DFT results

Compound & Symmetry & Method & Result \\
\hline
LaZr9O20 & P1 & DFT-r2SCAN & effective density of states in the valence band at 300 K 6.9e+20 cm^-3; E(VB) − E(VB−1) in the spin channel of the valence-band maximum 0.09 eV; magnitude of the VBM offset between spin channels 0.02 eV \\
IrRaF6 & R-3, #148 & DFT-r2SCAN & effective density of states in the valence band at 300 K 1.8e+21 cm^-3; E(VB) − E(VB−1) in the spin channel of the valence-band maximum 0.00 eV; magnitude of the VBM offset between spin channels 0.26 eV \\
double perovskite EuSr2SbO6 & - & DFT-r2SCAN & effective density of states in the valence band at 300 K 6.7e+19 cm^-3; E(VB) − E(VB−1) in the spin channel of the valence-band maximum 0.01 eV; magnitude of the VBM offset between spin channels 0.83 eV \\
PuScCa2O6 & P21/c, #14 & DFT-r2SCAN & effective density of states in the valence band at 300 K 4.3e+20 cm^-3; E(VB) − E(VB−1) in the spin channel of the valence-band maximum 0.00 eV; magnitude of the VBM offset between spin channels 1.05 eV \\
CuNa4TeO6 & C2/c, #15 & DFT-r2SCAN & effective density of states in the valence band at 300 K 7.9e+20 cm^-3; E(VB) − E(VB−1) in the spin channel of the valence-band maximum 0.00 eV; magnitude of the VBM offset between spin channels 0.54 eV \\
NbNa2Br6 & R-3, #148 & r2SCAN+rVV10 & effective density of states in the valence band at 300 K 3.7e+20 cm^-3; E(VB) − E(VB−1) in the spin channel of the valence-band maximum 1.83 eV; magnitude of the VBM offset between spin channels 1.79 eV \\
ReEuH9 & P63/mmc, #194 & DFT-r2SCAN & effective density of states in the valence band at 300 K 7.4e+20 cm^-3; E(VB) − E(VB−1) in the spin channel of the valence-band maximum 0.00 eV \\
C10H10N12NiO2 & P21/c, #14 & r2SCAN+rVV10 & effective density of states in the valence band at 300 K 5.4e+20 cm^-3; E(VB) − E(VB−1) in the spin channel of the valence-band maximum 0.00 eV; magnitude of the VBM offset between spin channels 0.41 eV \\
KBiVCl6 & P-31c & r2SCAN+U+rVV10 & effective density of states in the valence band at 300 K 3.7e+20 cm^-3; E(VB) − E(VB−1) in the spin channel of the valence-band maximum 0.00 eV; magnitude of the VBM offset between spin channels 1.96 eV \\
C8H14Cl4CuN4S2 & P-1, #2 & r2SCAN+rVV10 & effective density of states in the valence band at 300 K 5.9e+20 cm^-3; E(VB) − E(VB−1) in the spin channel of the valence-band maximum 0.00 eV; magnitude of the VBM offset between spin channels 0.01 eV \\
NbBaF6 & R-3m, #166 & DFT-r2SCAN & effective density of states in the valence band at 300 K 1.6e+21 cm^-3 \\
Mn5(HPO4)2(PO4)2·4H2O & C2/c & r2SCAN+U & effective density of states in the valence band at 300 K 4e+20 cm^-3; E(VB) − E(VB−1) in the spin channel of the valence-band maximum 0.00 eV; magnitude of the VBM offset between spin channels 0.36 eV \\